Simulation summary

## Sc4RuRh2Sn (space group R-3m), In substituting for Sn, 1 in 4
DFT-HSE06 results
density of states within about 0.4 eV of the Fermi level: 0.366 states/eV per atom

## SrRhNiGa2 (space group I-4m2, no. 119), neutral carbon at an interstitial site (C_{i}), 25-site supercell
SOGGA results
density of states within about 0.4 eV of the Fermi level: 0.482 states/eV per atom

## Sb8Se3 (space group C2/m, no. 12), sulfur replacing selenium (S_{Se}) (3-fold site), 1 out of 9
MS-PBEl results
density of states within about 0.4 eV of the Fermi level: 0.172 states/eV per atom

## TiNb2TaC4 (space group P4/mmm, no. 123), molybdenum replacing tantalum (Mo_{Ta}), 1 out of 4
rev-vdW-DF2 results
density of states within about 0.4 eV of the Fermi level: 0.352 states/eV per atom

## Ba2FeTaO6 (space group P4/mmm, no. 123), sulfur replacing oxygen (S_{O}) (next to 2 Ta), 1 out of 24
HSE12s results
remark: not the ground state
density of states within about 0.4 eV of the Fermi level: 0.000 states/eV per atom
largest spin moment on one atom: 4.246 μB

## Ti10Sn7 (space group P-31m, no. 162), molybdenum replacing titanium (Mo_{Ti}) (14-fold site), 1 out of 20
DFT-r2SCAN results
density of states within about 0.4 eV of the Fermi level: 0.763 states/eV per atom

## C15 LaRh2
DFT-PBEsol results
remark: doubtful: the average over energy may be far from the value at the Fermi level itself, and can even change the other way
density of states within about 0.4 eV of the Fermi level: 0.730 states/eV per atom

## Nb2Mn3Ge (space group R-3m, no. 166)
DFT-r2SCAN results
density of states within about 0.4 eV of the Fermi level: 0.796 states/eV per atom
spin polarisation near the Fermi level: 3.56 %
largest spin moment on one atom: 2.178 μB

## TiCuAl (space group I4mm), neutral Ti vacancy, 27-atom cell
SG4 results
density of states within about 0.4 eV of the Fermi level: 0.735 states/eV per atom

## ordered Pd3Te0.5Se3.5 (space group Cm, no. 8)
r2SCAN+D3(BJ) results
density of states within about 0.4 eV of the Fermi level: 0.405 states/eV per atom
energy of mixing from Pd3Te4 and Pd3Se4 in the R-3m structure: 4.007 meV/atom

## Ta2Sn3Se10 (space group P-1, no. 2)
HSE06+D3(BJ) results
density of states within about 0.4 eV of the Fermi level: 0.178 states/eV per atom

## Ti4NbC3N2 (space group R-3m)
DFT-PBEsol results
density of states within about 0.4 eV of the Fermi level: 0.307 states/eV per atom

## TiAu4 (space group C2/m, no. 12), tin replacing gold (Sn_{Au}), 1 out of 24
r2SCAN+SOC results
density of states within about 0.4 eV of the Fermi level: 0.661 states/eV per atom

## Zr3TaS8 (space group R-3m)
DFT-PBEsol results
density of states within about 0.4 eV of the Fermi level: 0.309 states/eV per atom

## LaRhGa (space group P4/nmm, no. 129), germanium replacing gallium (Ge_{Ga}), 1 out of 8
HISS results
density of states within about 0.4 eV of the Fermi level: 0.522 states/eV per atom

## BaCu (space group R-3m, no. 166), neutral oxygen at an interstitial site (O_{i}), 28-site supercell
DFT-HSE06 results
remark: doubtful: the average over energy may be far from the value at the Fermi level itself, and can even change the other way
density of states within about 0.4 eV of the Fermi level: 0.584 states/eV per atom

## Na2MgIrO4 (space group P2/m, no. 10)
optPBE-vdW results
density of states within about 0.4 eV of the Fermi level: 0.448 states/eV per atom
spin polarisation near the Fermi level: -27.40 %
largest spin moment on one atom: 0.472 μB

## L12 TiPt3, molybdenum replacing platinum (Mo_{Pt}), 1 out of 24
OFR2 results
remark: doubtful
density of states within about 0.4 eV of the Fermi level: 0.515 states/eV per atom

## kotulskite (PdTe) (space group P6_3/mmc, no. 194), bismuth replacing palladium (Bi_{Pd}), doped with 4.17% bismuth
DFT-HSE06 results
remark: doubtful
density of states within about 0.4 eV of the Fermi level: 0.389 states/eV per atom

## ordered Ge0.5Si6.5C (space group Cm, no. 8)
SCAN results
density of states within about 0.4 eV of the Fermi level: 0.082 states/eV per atom

## Ca2IrRhSi2 (space group P21/m)
DFT (LDA) results
density of states within about 0.4 eV of the Fermi level: 0.499 states/eV per atom

## HfRh2Ga (space group I4/mmm), Pt substituting for Rh, 1 in 16
DFT (LDA) results
density of states within about 0.4 eV of the Fermi level: 0.317 states/eV per atom

## Ca3ZnAl3Sn2 (space group P31m)
DFT-r2SCAN results
density of states within about 0.4 eV of the Fermi level: 0.320 states/eV per atom

## CmSe2 (space group P4/nmm, no. 129), tellurium replacing selenium (Te_{Se}) (8-fold site), 1 out of 16
DFT (LDA) results
density of states within about 0.4 eV of the Fermi level: 0.315 states/eV per atom
spin polarisation near the Fermi level: -43.12 %
net spin moment of the cell: 54.94 μB
largest spin moment on one atom: 6.629 μB